Relaxed structures from a DFT study of SiH2I adsorbed on Ni-terminated δ-Ni2Si(100) (axes b < a < c) precovered with 2.9 PF3 per nm²

They can include metastable forms and reference structures, such as a clean host or a free molecule. Learned potentials proposed many of the starting structures, and made any amorphous part.

A slab (F9H2INi48P3Si25), relaxed in rev-vdW-DF2 with the first 32 atoms held:
88
Lattice="10.2355 0 0 -0.551 10.2207 0 0 0 22.5" pbc="T T F"
Ni 0.311 1.679 6
Ni 7.85 4.234 6
Ni 5.154 6.789 6
Ni 2.457 9.344 6
Ni 4.737 0.949 6.646
Ni 2.041 3.504 6.646
Ni 9.58 6.059 6.646
Ni 6.883 8.614 6.646
Si 9.008 0.055 6.872
Si 6.311 2.61 6.872
Si 3.615 5.165 6.872
Si 0.918 7.72 6.872
Si 2.542 1.332 7.232
Si -0.155 3.887 7.232
Si 7.384 6.443 7.232
Si 4.687 8.998 7.232
Ni 8.507 2.226 7.459
Ni 5.81 4.782 7.459
Ni 3.114 7.337 7.459
Ni 0.417 9.892 7.459
Ni 6.777 0.401 8.104
Ni 4.081 2.956 8.104
Ni 1.384 5.511 8.104
Ni 8.923 8.067 8.104
Ni 0.762 2.154 8.508
Ni 8.3 4.709 8.508
Ni 5.604 7.264 8.508
Ni 2.907 9.819 8.508
Ni 9.268 0.329 9.154
Ni 6.571 2.884 9.154
Ni 3.874 5.439 9.154
Ni 1.178 7.994 9.154
Si 4.999 1.227 9.317
Si 2.303 3.783 9.34
Si 9.84 6.329 9.31
Si 7.142 8.888 9.304
Si 8.758 2.491 9.709
Si 6.034 4.997 9.805
Si 3.344 7.577 9.787
Si 0.645 10.142 9.779
Ni 2.777 1.581 9.918
Ni 0.081 4.14 9.928
Ni 7.613 6.683 9.895
Ni 4.946 9.265 9.902
Ni 9.347 8.495 10.548
Ni 4.477 3.382 10.588
Ni 1.79 5.943 10.568
Ni 7.26 0.962 10.651
Ni 5.171 6.789 11.026
Ni 2.488 9.382 11.049
Ni 0.27 1.732 11.062
Ni 7.878 4.138 11.095
Ni 4.755 0.93 11.543
Ni 9.536 6.037 11.533
Ni 6.835 8.545 11.539
Ni 2.009 3.483 11.565
Si 8.98 0.041 11.971
Si 0.85 7.662 12.128
Si 2.536 1.315 12.22
Si 6.271 2.537 12.228
Si -0.174 3.885 12.243
Si 7.373 6.349 12.186
Ni 3.089 7.298 12.237
Si 4.619 8.976 12.184
Ni 0.401 9.877 12.234
Ni 5.769 4.742 12.271
Si 3.532 5.073 12.273
Ni 8.527 2.213 12.679
Ni 8.864 8.057 12.925
Ni 6.75 0.281 12.986
Ni 4.06 2.89 12.981
Ni 1.332 5.523 12.968
Si 6.964 8.611 13.953
H 8.54 8.505 14.465
H 6.578 10.097 14.531
P 8.767 2.263 14.756
P 3.959 2.544 15.029
P 1.207 5.971 14.998
F 9.376 1.003 15.49
F 9.69 3.341 15.456
I 5.722 7.122 15.489
F 1.834 7.338 15.486
F 4.676 1.258 15.601
F 2.544 2.303 15.688
F 7.497 2.479 15.671
F -0.21 6.146 15.672
F 4.521 3.59 16.069
F 1.867 5.043 16.092

A slab (F9H2INi48P3Si25), relaxed in rev-vdW-DF2 with the first 32 atoms held:
88
Lattice="10.2355 0 0 -0.551 10.2207 0 0 0 22.5" pbc="T T F"
Ni 0.311 1.679 6
Ni 7.85 4.234 6
Ni 5.154 6.789 6
Ni 2.457 9.344 6
Ni 4.737 0.949 6.646
Ni 2.041 3.504 6.646
Ni 9.58 6.059 6.646
Ni 6.883 8.614 6.646
Si 9.008 0.055 6.872
Si 6.311 2.61 6.872
Si 3.615 5.165 6.872
Si 0.918 7.72 6.872
Si 2.542 1.332 7.232
Si -0.155 3.887 7.232
Si 7.384 6.443 7.232
Si 4.687 8.998 7.232
Ni 8.507 2.226 7.459
Ni 5.81 4.782 7.459
Ni 3.114 7.337 7.459
Ni 0.417 9.892 7.459
Ni 6.777 0.401 8.104
Ni 4.081 2.956 8.104
Ni 1.384 5.511 8.104
Ni 8.923 8.067 8.104
Ni 0.762 2.154 8.508
Ni 8.3 4.709 8.508
Ni 5.604 7.264 8.508
Ni 2.907 9.819 8.508
Ni 9.268 0.329 9.154
Ni 6.571 2.884 9.154
Ni 3.874 5.439 9.154
Ni 1.178 7.994 9.154
Si 4.988 1.212 9.284
Si 2.3 3.781 9.301
Si 9.843 6.343 9.339
Si 7.146 8.878 9.319
Si 3.355 7.594 9.732
Si 8.77 2.489 9.759
Si 6.039 5.05 9.762
Si 0.644 10.12 9.806
Ni 2.771 1.576 9.899
Ni 0.113 4.167 9.916
Ni 7.614 6.687 9.937
Ni 4.929 9.244 9.904
Ni 7.265 0.835 10.522
Ni 4.484 3.445 10.552
Ni 9.326 8.485 10.576
Ni 1.867 6.059 10.699
Ni 7.865 4.236 11.029
Ni 0.307 1.709 11.08
Ni 5.065 6.767 11.109
Ni 2.485 9.283 11.07
Ni 4.683 0.908 11.5
Ni 2.051 3.472 11.517
Ni 6.831 8.575 11.547
Ni 9.56 6.026 11.56
Si 6.266 2.546 11.819
Si 8.388 10.192 12.124
Si 2.518 1.295 12.231
Si -0.188 3.844 12.194
Si 3.545 5.122 12.191
Si 4.675 8.989 12.209
Ni 0.39 9.852 12.246
Si 7.34 6.409 12.256
Si 0.835 7.63 12.279
Ni 8.48 2.203 12.42
Ni 5.798 4.729 12.374
Ni 3.082 7.357 12.688
Ni 6.728 0.424 12.889
Ni 4.069 2.892 12.939
Ni 1.33 5.373 13.027
Ni 8.858 8.027 12.967
Si 5.56 3.791 14.378
H 4.275 2.723 14.533
P 3.346 7.886 14.689
I 7.464 1.984 14.896
P 1.298 4.641 14.98
P 8.583 7.951 15.02
F 3.371 9.412 15.107
F 0.96 3.107 15.19
F 4.67 7.424 15.421
H 5.505 4.451 15.719
F 8.071 6.605 15.678
F 7.509 8.91 15.681
F 2.318 7.43 15.801
F 2.606 4.666 15.877
F 9.767 8.25 16.021
F 0.289 5.212 16.053

A slab (F9H2INi48P3Si25), relaxed in rev-vdW-DF2 with the first 32 atoms held:
88
Lattice="10.2355 0 0 -0.551 10.2207 0 0 0 22.5" pbc="T T F"
Ni 0.311 1.679 6
Ni 7.85 4.234 6
Ni 5.154 6.789 6
Ni 2.457 9.344 6
Ni 4.737 0.949 6.646
Ni 2.041 3.504 6.646
Ni 9.58 6.059 6.646
Ni 6.883 8.614 6.646
Si 9.008 0.055 6.872
Si 6.311 2.61 6.872
Si 3.615 5.165 6.872
Si 0.918 7.72 6.872
Si 2.542 1.332 7.232
Si -0.155 3.887 7.232
Si 7.384 6.443 7.232
Si 4.687 8.998 7.232
Ni 8.507 2.226 7.459
Ni 5.81 4.782 7.459
Ni 3.114 7.337 7.459
Ni 0.417 9.892 7.459
Ni 6.777 0.401 8.104
Ni 4.081 2.956 8.104
Ni 1.384 5.511 8.104
Ni 8.923 8.067 8.104
Ni 0.762 2.154 8.508
Ni 8.3 4.709 8.508
Ni 5.604 7.264 8.508
Ni 2.907 9.819 8.508
Ni 9.268 0.329 9.154
Ni 6.571 2.884 9.154
Ni 3.874 5.439 9.154
Ni 1.178 7.994 9.154
Si 4.998 1.226 9.314
Si 2.303 3.781 9.338
Si 9.842 6.33 9.318
Si 7.144 8.888 9.308
Si 8.758 2.491 9.709
Si 6.034 5.001 9.8
Si 3.342 7.578 9.787
Si 0.642 10.142 9.783
Ni 2.775 1.578 9.921
Ni 0.083 4.14 9.928
Ni 7.617 6.683 9.897
Ni 4.947 9.263 9.902
Ni 7.264 0.956 10.646
Ni 4.477 3.38 10.581
Ni 1.792 5.942 10.57
Ni 9.346 8.499 10.555
Ni 5.171 6.794 11.024
Ni 0.259 1.732 11.072
Ni 7.878 4.155 11.071
Ni 2.485 9.379 11.052
Ni 4.752 0.925 11.537
Ni 9.543 6.034 11.544
Ni 6.845 8.541 11.543
Ni 2.015 3.478 11.565
Si 8.979 0.044 12
Si 0.852 7.661 12.135
Si 2.535 1.314 12.229
Si 6.267 2.537 12.205
Si -0.164 3.882 12.241
Si 7.379 6.346 12.191
Ni 3.09 7.297 12.241
Si 4.622 8.973 12.184
Ni 0.4 9.877 12.242
Ni 5.771 4.742 12.257
Si 3.536 5.073 12.253
Ni 8.508 2.224 12.67
Ni 8.869 8.046 12.938
Ni 6.747 0.28 12.972
Ni 4.068 2.888 12.977
Ni 1.344 5.52 12.977
Si 6.969 8.618 13.958
H 8.549 8.501 14.475
H 6.613 10.104 14.517
P 8.634 2.659 14.71
P 4.079 2.525 15.023
P 1.403 5.933 15.017
F 8.172 4.097 15.161
F 10.037 2.602 15.431
F 4.625 1.125 15.514
I 5.694 7.158 15.489
F 1.553 7.445 15.457
F 7.822 1.848 15.797
F 2.721 2.509 15.826
F 2.576 5.35 15.905
F 4.919 3.435 16.002
F 0.204 5.566 15.974

A slab (F9H2INi48P3Si25), relaxed in rev-vdW-DF2 with the first 32 atoms held:
88
Lattice="10.2355 0 0 -0.551 10.2207 0 0 0 22.5" pbc="T T F"
Ni 0.311 1.679 6
Ni 7.85 4.234 6
Ni 5.154 6.789 6
Ni 2.457 9.344 6
Ni 4.737 0.949 6.646
Ni 2.041 3.504 6.646
Ni 9.58 6.059 6.646
Ni 6.883 8.614 6.646
Si 9.008 0.055 6.872
Si 6.311 2.61 6.872
Si 3.615 5.165 6.872
Si 0.918 7.72 6.872
Si 2.542 1.332 7.232
Si -0.155 3.887 7.232
Si 7.384 6.443 7.232
Si 4.687 8.998 7.232
Ni 8.507 2.226 7.459
Ni 5.81 4.782 7.459
Ni 3.114 7.337 7.459
Ni 0.417 9.892 7.459
Ni 6.777 0.401 8.104
Ni 4.081 2.956 8.104
Ni 1.384 5.511 8.104
Ni 8.923 8.067 8.104
Ni 0.762 2.154 8.508
Ni 8.3 4.709 8.508
Ni 5.604 7.264 8.508
Ni 2.907 9.819 8.508
Ni 9.268 0.329 9.154
Ni 6.571 2.884 9.154
Ni 3.874 5.439 9.154
Ni 1.178 7.994 9.154
Si 4.998 1.227 9.329
Si 2.302 3.781 9.333
Si 9.839 6.333 9.323
Si 7.143 8.893 9.326
Si 6.067 5.051 9.71
Si 0.68 10.166 9.709
Si 8.726 2.459 9.803
Si 3.342 7.576 9.79
Ni 2.795 1.614 9.937
Ni 0.07 4.122 9.921
Ni 7.643 6.717 9.912
Ni 4.907 9.239 9.924
Ni 7.166 0.825 10.567
Ni 4.61 3.454 10.639
Ni 1.787 5.954 10.559
Ni 9.421 8.61 10.594
Ni 0.33 1.583 11.073
Ni 7.775 4.27 11.059
Ni 5.201 6.739 11.059
Ni 2.389 9.361 11.074
Ni 6.836 8.591 11.544
Ni 4.703 0.926 11.555
Ni 1.946 3.46 11.573
Ni 9.556 6.017 11.554
Si 3.608 5.124 11.966
Si 0.845 7.656 12.098
Si 2.505 1.241 12.213
Ni 8.468 2.2 12.217
Si 6.235 2.542 12.216
Si 9.988 3.881 12.237
Si 7.356 6.418 12.206
Ni 3.095 7.315 12.248
Si 4.662 8.983 12.249
Si 8.387 10.203 12.161
Ni 5.799 4.767 12.657
Ni 0.388 9.85 12.662
Ni 8.853 8 12.883
Ni 6.748 0.371 12.963
Ni 3.967 2.898 12.962
Ni 1.387 5.445 12.966
Si 2.098 3.555 14.015
H 3.624 3.123 14.516
P 6.192 5.071 14.69
P 0.333 9.797 14.734
H 1.236 2.735 14.904
P 6.673 0.378 15.035
F 7.681 4.884 15.188
F 5.912 6.494 15.317
I 2.049 5.851 15.388
F 0.034 0.658 15.513
F -0.271 8.523 15.469
F 1.665 9.898 15.577
F 5.275 0.279 15.762
F 7.244 1.615 15.835
F 5.503 4.208 15.82
F 6.869 9.457 15.832

A slab (F9Ni48P3Si24), relaxed in rev-vdW-DF2 with the first 32 atoms held:
84
Lattice="10.2355 0 0 -0.551 10.2207 0 0 0 22.5" pbc="T T F"
Ni 0.311 1.679 6
Ni 7.85 4.234 6
Ni 5.154 6.789 6
Ni 2.457 9.344 6
Ni 4.737 0.949 6.646
Ni 2.041 3.504 6.646
Ni 9.58 6.059 6.646
Ni 6.883 8.614 6.646
Si 9.008 0.055 6.872
Si 6.311 2.61 6.872
Si 3.615 5.165 6.872
Si 0.918 7.72 6.872
Si 2.542 1.332 7.232
Si -0.155 3.887 7.232
Si 7.384 6.443 7.232
Si 4.687 8.998 7.232
Ni 8.507 2.226 7.459
Ni 5.81 4.782 7.459
Ni 3.114 7.337 7.459
Ni 0.417 9.892 7.459
Ni 6.777 0.401 8.104
Ni 4.081 2.956 8.104
Ni 1.384 5.511 8.104
Ni 8.923 8.067 8.104
Ni 0.762 2.154 8.508
Ni 8.3 4.709 8.508
Ni 5.604 7.264 8.508
Ni 2.907 9.819 8.508
Ni 9.268 0.329 9.154
Ni 6.571 2.884 9.154
Ni 3.874 5.439 9.154
Ni 1.178 7.994 9.154
Si 4.997 1.224 9.341
Si 2.313 3.776 9.309
Si 9.844 6.343 9.321
Si 7.141 8.892 9.321
Si 3.35 7.589 9.719
Si 8.742 2.477 9.786
Si 6.025 5.023 9.799
Si 0.639 10.115 9.806
Ni 2.77 1.564 9.913
Ni 0.111 4.165 9.893
Ni 7.61 6.681 9.908
Ni 4.92 9.246 9.909
Ni 7.184 0.853 10.528
Ni 4.514 3.37 10.536
Ni 9.306 8.495 10.574
Ni 1.895 6.047 10.713
Ni 7.886 4.276 11.049
Ni 0.347 1.715 11.056
Ni 5.054 6.811 11.089
Ni 2.482 9.265 11.065
Ni 2.031 3.484 11.514
Ni 9.575 6.046 11.539
Ni 6.839 8.552 11.532
Ni 4.679 0.902 11.565
Si 2.509 1.301 12.242
Ni 8.462 2.186 12.226
Si -0.195 3.853 12.165
Ni 5.78 4.74 12.226
Si 3.542 5.114 12.24
Si 7.361 6.411 12.223
Si 4.658 8.961 12.204
Ni 0.385 9.854 12.227
Si 8.376 10.189 12.189
Si 6.219 2.517 12.277
Si 0.85 7.632 12.268
Ni 3.083 7.347 12.715
Ni 6.73 0.338 12.86
Ni 4.019 2.918 12.882
Ni 1.303 5.372 13.033
Ni 8.873 8.025 12.967
P 3.413 7.854 14.713
P 1.252 4.63 14.986
P 8.65 8.118 15.029
F 0.702 3.161 15.2
F 3.323 9.37 15.15
F 4.811 7.501 15.359
F 7.635 9.183 15.612
F 2.608 4.442 15.78
F 8.124 6.864 15.828
F 2.498 7.283 15.868
F -0.35 8.47 15.945
F 0.408 5.328 16.12
